DFT results

Y2Ti2O7 in P21
functional: PBE0
computed least direct gap: 5.59 eV
density: 5.01 g/cm³
experiment: Y2Ti2O7 (Fd-3m): density 5030 kg/m³

PbSn2GeS4 in No. 8
functional: r²SCAN
formation energy: -0.45 eV per atom

CuZn2AlS4 in I-42m, temperature: 300, bands: hse06, carriers: holes, doping: 19
functional: AMSET (r2SCAN's bands fitted to HSE06's, with spin-orbit coupling)
Seebeck coefficient with 10¹⁹ holes per cm³ at 300 K by AMSET: 344 μV/K
peak power factor with holes at 300 K by AMSET: 15.0 μW/(cm K²)
peak figure of merit with holes at 300 K for an assumed lattice: 0.26

KTa(PO4)2 in No. 148
functional: r²SCAN
volume: 14.8 Å³ per atom

orthorhombic AgSCN
functional: r²SCAN
formation energy: 0.22 eV per atom
experiment: AgSCN (C2/c): formation enthalpy 21 kcal/mol

LiSr4B3N6 in Im-3m
functional: DD-r2SCANH with spin-orbit coupling
excess of the least direct gap over the band gap by DD-r2SCANH: 1.01 eV

Ba2Zn2As2O in P-4m2
functional: r²SCAN
density: 5.74 g/cm³
energy above competing phases: 51 meV/atom
cohesive energy: 3.58 eV/atom

Cs2TiI6 in No. 225
functional: HSE
computed band gap: 1.79 eV
experiment: band gap 1.02 eV